Computed values

Formula & Space group & System & Theory & Remark & Result \\
\hline
the reaction Mo(Cp)* → Mo* + (Cp)* on Mo(111) & - & - & rev-vdW-DF2 & DFT didn't follow the whole path & Mo-C bond length in the transition state (breaking bond) 3.16 angstrom; ν‡ (magnitude of the imaginary frequency, fixed slab) 109 cm^-1; q$_{Bader}$(ads) at the TS -0.86 e; zero-point energy correction to the forward activation energy -0.12 eV \\
clean Ge(001)-(2×1) & - & reaction Si2H6(g) → Si2H5* + H* (dissociative adsorption) at the two atoms of one dimer (bare Ge and bare Ge), A = 2.56 nm² per surface cell & transition-state theory on HSE06-D3(BJ)//r2SCAN+rVV10 & r2SCAN+rVV10 missed its lab check on barriers & log rate (base 10, s⁻¹ per free site) with the gas at 1 Torr as the initial state, at 300 °C 2.4; log rate (base 10, s⁻¹ per free site) with the gas at 1 Torr as the initial state, at 400 °C 2.3; log rate (base 10, s⁻¹ per free site) with the gas at 1 Torr as the initial state, at 500 °C 2.2; common logarithm of the rate constant in s⁻¹ for the adsorbed reactant to cross the barrier at 300 °C 7.1; common logarithm of the rate constant in s⁻¹ for the adsorbed reactant to cross the barrier at 400 °C 7.9; common logarithm of the rate constant in s⁻¹ for the adsorbed reactant to cross the barrier at 500 °C 8.4 \\
SiO$_2$(101) surface (α-cristobalite) bearing 4.9 OH/nm² as single silanols & - & reaction O-SiCl3* + NH3 → O-SiCl2(NH2)* + HCl (co-reactant's ligand exchange; following O-H* + SiCl4 → O-SiCl3* + HCl; the grafted Si is bonded to one O of the surface), A = 1.63 nm² per surface cell & transition-state theory on rev-vdW-DF2//r2SCAN+rVV10 & r2SCAN+rVV10 missed its lab check on barriers; the products lie above the transition state & common logarithm of the rate constant in s⁻¹ for the adsorbed reactant to cross the barrier at 300 °C 7.6; common logarithm of the rate constant in s⁻¹ for the adsorbed reactant to cross the barrier at 400 °C 8.5 \\
H_i defect in amorphous In-Ga-Zn oxide, cation ratio In:Ga:Zn = 2:1:1 & - & 171-atom model no. 7 & HISS & a learned potential made the glass; not checked against measurements & level depth E$_C$ − ε(+1/-1) with each charge at its own most stable site (charge -1 limited to the hydride form) -0.60 eV; (+1/-1) charge transition level below the conduction band minimum, between the most stable site of each charge state -0.27 eV \\
a single C adatom on Ru(0001) & - & - & PBEsol & not checked against measurements & ΔE$_{ads}$ from the free atom (negative = exothermic) -8.269 eV \\
B substituting for one Rh atom at a depth of 1.2 Å in Rh(110) & - & structural relaxation displaces boron from the site & rev-vdW-DF2 & - & height h of B above the top atoms of the bare surface -0.04 angstrom; off-centre displacement of the boron atom 1.17 angstrom; r(B–nearest Rh) 2.09 angstrom; net charge on boron (Bader partitioning) 0.26 e; maximum host-atom displacement Δr$_{max}$ 0.26 angstrom \\
Mg-doped wurtzite ZnO (50% of cations replaced), dopants in full columns along [0001] & - & stress-free Zn$_{24}$Mg$_{24}$O$_{48}$ supercell, coherent polarization reversal via the layered hexagonal structure & PBEsol & not checked against measurements & polarisation switching barrier 42.0 meV per formula unit; ΔE between final and initial polarization states, E$_{final}$ − E$_{initial}$, with dopants kept on their original sites 0.0 meV per formula unit \\
MgO & Fm-3m & C migration by the vacancy mechanism, path: the lowest for long-range travel, on O's site, paired with a vacancy of O, charge 0 & HSE06 & a change of spin could lower the barrier; the supercell may bias an open shell's anisotropy; not checked against measurements & lowest eigenvalue of the saddle-point elastic dipole tensor relative to the orientation-averaged ground state (positive for lattice expansion) 4.8 eV; middle eigenvalue of ΔP = P$_{saddle}$ − ⟨P$_{ground}$ state⟩, with ⟨ ⟩ the average over orientations (positive for lattice expansion) 5.3 eV; ΔP$_{max}$, largest principal elastic dipole of the transition state after subtracting the orientation-averaged ground-state dipole (positive for dilatation of the crystal) 17.9 eV \\
amorphous HfO$_2$ with 6.7 OH/nm² & - & reaction O-H* + MoO2Cl2 → O-MoO2Cl* + HCl at a full inhibitor layer of ethanol (bound by EtOH + OH* → C2H5O* + H2O; 5.9 per nm²), at a gas pressure of 10 Pa, in a 1.19 nm² simulation cell & transition-state theory on HSE06-D3(BJ)//r2SCAN+rVV10 & not checked against measurements; a surface atom is drawn up, over an unknown barrier; from a constrained structure, not a true saddle; one patch of a glass that a learned potential made; the separated products may be too high; the true top may be higher; with estimated vibrations & log10 of the site-normalised net rate (s⁻¹) at 250 °C, parallel reactions not considered -4.8; log10 of the site-normalised net rate (s⁻¹) at 400 °C, parallel reactions not considered -3.9; log10 of the site-normalised net rate (s⁻¹) at 550 °C, parallel reactions not considered -3.3 \\
unsupported (010) nanosheet comprising 6 cationic layers of orthorhombic Pca21-Hf$_{0.5}$Zr$_{0.5}$O$_2$ & - & polar c axis, layer-by-layer Hf/Zr ordering, 1 adsorbed NH$_3$ per face per 27 Å² surface unit cell & r2SCAN+rVV10 & not checked against measurements & average M–NH$_3$ bond length for surface NH$_3$ coordinated to 1 cation 2.30 angstrom; average Bader charge per surface NH$_3$ with 1 cation neighbor 0.07 e; mean d(M–O_2c) at the surface 2.01 angstrom; average Bader charge on surface O atoms bonded to 2 cations -1.27 e; mean d(M–O_4c) at the surface 2.22 angstrom; average Bader charge on surface O atoms bonded to 4 cations -1.36 e \\
aqueous-phase Si–O bond scission by HF + H$_3$O⁺ in the SiO$_2$ model cluster Si(OH)$_3$-OSi(OH)$_3$ & - & extra explicit H2O: 3, etchant: 1 mol/L, preassociated, mechanism: associative & ωB97M-V/SMD//B3LYP-D4 & this method missed its lab check & in vacuo electronic energy contribution to the free energy of activation at 25 °C -119.2 kJ/mol; continuum solvation contribution to the Gibbs energy of activation at 25 °C 93.0 kJ/mol; zero-point energy contribution to the Gibbs free energy of activation at 25 °C 21.5 kJ/mol; thermal enthalpy contribution to the Gibbs free energy of activation at 25 °C -5.1 kJ/mol; entropy correction (-TΔS) to the Gibbs activation energy at 25 °C 67.8 kJ/mol \\
wurtzite GaN & P63mc & Ru on Ga's site, charge +1 & r2SCAN & - & distance of the ruthenium atom from its nominal lattice position 0.07 angstrom \\
bare wurtzite ZnO(10-10) & - & ordered monolayer of the phosphonic acid C8H19O3P (R-PO(OH)2 → RPO3H* + H*, R = octyl, H* on a surface anion) & BEEF-vdW on rev-vdW-DF2 geometries & not checked against measurements; a small difference, which magnifies errors; at one density or more, protons moved, so the layer isn't quite the equation's product & ΔE$_{rxn}$ per additional molecule for a coverage change from 2.39 to 2.98 nm⁻² (exothermic if negative) -3.5 eV \\
removal of one neutral fluorine atom from gaseous MoF$_3$(NH$_2$)⁻ to leave MoF$_2$(NH$_2$)⁻ & - & - & ωB97M-V//ωB97X-D3(BJ) & not checked against measurements; a ground state's spin is unsure & dissociation energy (T = 0 K) 5.41 eV \\
gas-phase reaction ZnEt2 + HF → ZnEtF + C2H6 & - & - & transition-state theory on CCSD(T)//PBE0-D3(BJ) & not checked against measurements; the barrier from the reactants' complex may be much higher & log10 of the reaction frequency per molecule (s⁻¹) in 100 Pa of co-reactant at 200 °C -1.1; log10 of the reaction frequency per molecule (s⁻¹) in 100 Pa of co-reactant at 300 °C -0.4; log10 of the reaction frequency per molecule (s⁻¹) in 100 Pa of co-reactant at 400 °C 0.1 \\
alpha-Al$_2$O$_3$ & #167 & $\mathrm{Er_{Al}}$ center, defect charge q = 0, n$_{def}$ = 1 × 10^20 cm^-3, orientation-averaged & r2SCAN + T-matrix and Boltzmann transport & this method missed its lab check; may not be converged in the phonon mesh & lattice thermal conductivity at 300 K with a boundary scattering length of 20 nm 10.9 W m-1 K-1; lattice thermal conductivity at 300 K with a boundary scattering length of 100 nm 16.3 W m-1 K-1; lattice thermal conductivity at 300 K with a boundary scattering length of 1000 nm 22.0 W m-1 K-1 \\
adsorbate-free W(110) surface & - & ordered monolayer of the phosphonic acid C12H27O3P (R-PO(OH)2 → RPO3H* + ½ H2, R = dodecyl), areal density 4.04 nm⁻², 2-molecule supercell & rev-vdW-DF2 & - & count of tail torsion angles in the gauche state 0 per cell; mean number of adsorbate–substrate bonds 3 per molecule; average O–W bond length (molecule–surface) 2.30 angstrom \\
the 180° domain wall on (010) in polar orthorhombic (Pca21) ZrO2 & - & with the tetragonal pattern kept and the polar layers shifted by half a cell, at +2% biaxial strain across the polar axis & r2SCAN+rVV10 & not checked against measurements & theoretical energy gap (of a single domain, on the supercell's k-mesh) 4.39 eV; theoretical energy gap (with the walls, on the supercell's k-mesh) 4.40 eV; VBM position relative to the single-domain VBM 0.01 eV; CBM relative to the single-domain CBM 0.01 eV \\
the reaction CH3CH2CH2* → CH3CHCH2* + H* on Ni/Si-terminated NiSi(010) (axes b < a < c) & - & - & harmonic transition-state theory on rev-vdW-DF2 & this method missed its lab check on barriers & 200 °C forward rate constant, log10(k/s⁻¹) 1.7; 300 °C forward rate constant, log10(k/s⁻¹) 3.8; 400 °C forward rate constant, log10(k/s⁻¹) 5.2; 300 °C reverse rate constant per site at unit coverages, log10(k/s⁻¹) -0.2 \\
reaction CH$_3$CH(CH$_3$)N* + O* → CH$_3$C(CH$_3$)N* + OH* on the Cu(111) surface & - & - & optB88-vdW//rev-vdW-DF2 & the same calculation in rev-vdW-DF2 missed its lab check & activation energy E$_a$ (reference: reactants adsorbed separately) 0.92 eV \\
AlH3(N(CH3)3) adsorbed on Al-terminated θ-CuAl2(001) & - & - & RPBE//rev-vdW-DF2 & the same calculation in rev-vdW-DF2 missed its lab check & chemisorption or physisorption energy (negative if bound) -1.04 eV; E$_f$ (vs. Al(s), CH$_4$(g), NH$_3$(g), H$_2$(g)) 2.33 eV \\
van der Waals stack of two oppositely oriented PtS$_2$ monolayers in the AbC AcB arrangement & - & at 8 GPa vertical pressure, sites listed from the bottom up, capitals for anions & optB86b-vdW & not checked against measurements; sensitive to the choice of valence shells & van der Waals gap (distance between facing atomic planes) 2.281 angstrom \\
amorphous In-Ga-Zn oxide (In:Ga:Zn = 3:1:2) & - & Zn atom (bonded to 3 O; to 4 O without the defect; 1.48 Å from the defect) at an O vacancy (charge 0; the missing O was bonded to 3 In and 1 Zn; nearest metals Zn at 1.5 Å, In at 2.0 Å, In at 2.4 Å, In at 2.7 Å and In at 3.4 Å) & r2SCAN & not checked against measurements; a learned potential made the glass; includes a lasting rearrangement of the glass; with the core hole its sign may differ & Zn 1s binding energy shift in the initial-state approximation, relative to the Zn mean in the pristine film 0.68 eV; change in the atom's initial-state Zn 1s binding energy on introducing the defect 0.57 eV \\
gas-phase dissociation GeCl3(StBu) → GeCl2(StBu) + Cl & - & - & r2SCAN-D4//ωB97X-D3(BJ) & not checked against measurements & bond cleavage energy at 0 K 3.67 eV \\
NbCp adsorbed on Si-terminated NbSi2(10-12) & - & - & r2SCAN+rVV10//rev-vdW-DF2 & the same calculation in rev-vdW-DF2 missed its lab check & formation energy relative to Nb(s), CH$_4$(g) and H$_2$(g) 3.71 eV \\
neutral Ge–Si bond hydrolysis in GeH(SiH$_3$)$_2$–SiH$_3$ (SiGe cluster model) in water & - & pure water, 3 explicit water molecules added, direct reaction, no adduct formed & ωB97M-V/SMD//B3LYP-D4 & this method missed its lab check; ωB97M-V's barriers for Ge and SiGe are far above those from measured etch rates & Gibbs free energy of activation ΔG‡ at 25 °C for the greatest climb from the reactants or any previously reached minimum 200.9 kJ/mol; log₁₀(k$_{TST}$/s⁻¹) per bond (pure H₂O, 25 °C) -22.4 \\
the gas-phase dissociative ionization e⁻ + Ni(CO)(PH3) → Ni(PH3)⁺ + CO + 2 e⁻ & - & - & r2SCAN-D4//ωB97X-D3(BJ) & not checked against measurements & thermochemical threshold E$_{th}$(0 K) 9.18 eV \\
amorphous phase of InGaZnO$_4$ (3 K/ps quench) & - & Zn atom (bonded to 5 O; 3.68 Å from the defect) at interstitial H (charge +1; as a hydroxyl; nearest metals In at 2.6 Å, Zn at 2.6 Å, In at 2.6 Å, Ga at 2.7 Å and Zn at 2.9 Å) & HSE06 on r2SCAN geometries & such values missed their lab check; a learned potential made the glass; includes a lasting rearrangement of the glass & QCC C_Q for Zn-67 13.8 MHz \\
diamond cubic Si & - & $\mathrm{Sn_{Si}}$-$\mathrm{Si_{i}}$ pair, charge +1, spin 1/2, about Cs symmetry, nucleus: Si with 5 Si at 2.34 to 2.45 Å, 2.44 Å from the atom with the most spin & HSE06 & this charge is never the stable one; the isotropic part lacks core polarization & ²⁹Si principal hyperfine coupling constant (smallest in magnitude) -42.9 MHz; ²⁹Si A-tensor principal component of second-largest magnitude -44.6 MHz; silicon-29 hyperfine interaction along the principal axis of strongest coupling -52.9 MHz \\
monoclinic (P21/c) ZrO$_2$ where Y and Si occupy 12.5% and 6.25% of the cation sites and compensating vacancies occupy 3.12% of the O sites & - & zero stress, one Zr$_{26}$Y$_4$Si$_2$O$_{62}$ special quasirandom structure (SQS) & r2SCAN+rVV10 & the monoclinic phase is strongly distorted & effective coordination of Y atoms 6.3; mean bond length at Y sites 2.258 angstrom; effective coordination of Zr atoms 6.2; mean bond length at Zr sites 2.122 angstrom; effective coordination of Si atoms 4.0; mean bond length at Si sites 1.664 angstrom \\
the gas-phase dissociative ionization e⁻ + Ge(OEt)2 → Ge(OEt)⁺ + OEt + 2 e⁻ & - & - & r2SCAN-D4//ωB97X-D3(BJ) & not checked against measurements; a structure keeps a stray imaginary mode & thermochemical threshold E$_{th}$(0 K) 10.20 eV \\
amorphous WO$_3$ with 4.1 × 10¹⁴ OH/cm² (model of W native oxide) & - & reaction Hf(MeCp)2Me2 → Hf(MeCp)2Me* + Me* (Hf(MeCp)2Me2 = dimethylbis(methylcyclopentadienyl)hafnium), A = 1.46 nm² per cell & HSE06-D3(BJ)//r2SCAN+rVV10 & not checked against measurements; one patch of a glass that a learned potential made & reaction energy from the separated reactants to the adsorbed products -1.37 eV \\